crystal	system	method	remark	isotropic hyperfine parameter a for ¹¹B [MHz]	¹¹B anisotropic hyperfine constant b (A∥ = a + 2b) [MHz]
c-boron nitride	complex formed by a vacancy on the boron sublattice and magnesium at the boron position (V_B–Mg_B), charge -1, spin 1/2, about C1 symmetry, nucleus: B with 4 N at 1.51 to 1.58 Å, 1.51 Å from the atom with the most spin	DFT-HSE06	the ground state is unsure; in a test radical the isotropic part was over 25% off the all-electron value	-18.5	2.68